First-principles data

* Ag2AuAsTe4 (space group P2/m): r2SCAN+rVV10 resistivity times mean free path along worst axis 60.9 ×10⁻¹⁶ Ω m²
* PrPdHg (space group P-62m): DFT-r2SCAN resistivity times mean free path along worst axis 24.0 ×10⁻¹⁶ Ω m²
* Mg2Pd4GaSn (space group R-3m): DFT-r2SCAN resistivity times mean free path along worst axis 15.8 ×10⁻¹⁶ Ω m²
* Sr2Zn3Al4Sn (space group P-4m2): DFT-r2SCAN resistivity times mean free path along worst axis 63.6 ×10⁻¹⁶ Ω m²
* Sc2NiRhIn4 (space group Amm2): DFT-r2SCAN resistivity times mean free path along worst axis 19.1 ×10⁻¹⁶ Ω m²
* TiW5 (space group Cmmm): DFT-r2SCAN resistivity times mean free path along worst axis 10.2 ×10⁻¹⁶ Ω m²
* MnPd8Au2 (space group C2/m): DFT-r2SCAN resistivity times mean free path along worst axis 13.9 ×10⁻¹⁶ Ω m², spin polarisation of current 44 %
* Ta5Nb4W (space group P4/mmm): DFT-r2SCAN resistivity times mean free path along worst axis 8.19 ×10⁻¹⁶ Ω m²
* Mg6In2N (space group P4/mmm): DFT-r2SCAN resistivity times mean free path along worst axis 16.9 ×10⁻¹⁶ Ω m²
* La3NiIr2Zn3 (space group P-62m): DFT-r2SCAN resistivity times mean free path along worst axis 21.4 ×10⁻¹⁶ Ω m²
* Zr3CBi (space group Cmmm): DFT-r2SCAN resistivity times mean free path along worst axis 29.9 ×10⁻¹⁶ Ω m²
* Sr2ZnSnN (space group P21/m): r2SCAN+rVV10 resistivity times mean free path along worst axis 138 ×10⁻¹⁶ Ω m²
* ScRh6SiP3 (space group P-6): DFT-r2SCAN resistivity times mean free path along worst axis 26.2 ×10⁻¹⁶ Ω m²
* La2Mg3Cu9 (space group C222): DFT-r2SCAN resistivity times mean free path along worst axis 20.4 ×10⁻¹⁶ Ω m²
* FeTi5N6 (space group C2/m): DFT-r2SCAN resistivity times mean free path along worst axis 15.6 ×10⁻¹⁶ Ω m², spin polarisation of current -8 %
* Ba2MgZn5 (space group P1): DFT-r2SCAN resistivity times mean free path along worst axis 34.6 ×10⁻¹⁶ Ω m²